Compound & Case & Functional & Remark & Thermochemical threshold energy at 0 K [eV] \\
\hline
gas-phase DEA reaction SbOF₃ + e⁻ → SbF₃⁻ + O & - & CCSD(T)//ωB97X-D3(BJ) & not checked against measurements & 1.23 \\
gas-phase dissociative electron attachment e⁻ + GaMe3(PH3) → GaMe2(PH3) + CH3⁻ & - & ωB97M-V//ωB97X-D3(BJ) & not checked against measurements & 3.22 \\
electron-impact cracking of LaH₂(OH) gas to LaH(OH)⁺ + H + 2e⁻ & - & PBE0-D3(BJ)//ωB97X-D3(BJ) & not checked against measurements & 8.01 \\
gas-phase dissociative ionization e⁻ + GaBr3(py) → GaBr3 + pyridine⁺ + 2 e⁻ & py: pyridine & r2SCAN-D4//ωB97X-D3(BJ) & not checked against measurements & 10.23 \\
the gas-phase dissociative ionization e⁻ + TeHCl → TeH + Cl⁺ + 2 e⁻ & - & B2GP-PLYP-D3(BJ)//ωB97X-D3(BJ) & not checked against measurements & 15.29 \\
gas-phase DEA reaction SOF₃ + e⁻ → SF₃⁻ + O & - & CCSD(T)//ωB97X-D3(BJ) & not checked against measurements & 0.99 \\
gas-phase ion-pair formation e⁻ + GaCl2(StBu) → GaCl(StBu)⁺ + Cl⁻ + e⁻ & - & r2SCAN-D4//ωB97X-D3(BJ) & not checked against measurements & 7.66 \\
gas-phase ion-pair formation e⁻ + ZrMeF2 → ZrMeF⁺ + F⁻ + e⁻ & - & ωB97M-V//ωB97X-D3(BJ) & not checked against measurements & 10.22 \\